First-principles data

r²SCAN with spin-orbit coupling run on ZnPbF6 (space group R-3) finished: spin splitting at the top of the valence band with the r2SCAN meta-GGA = 0.000 meV, r2SCAN-calculated Rashba SOC parameter α of the VB edge = 0.00 eV Å, r2SCAN spin splitting at the conduction band minimum = 0.000 meV, r2SCAN Rashba coefficient α_R at the CBM = 0.00 eV Å, valley splitting energy at the top of the valence band with the r2SCAN meta-GGA = 0.000 meV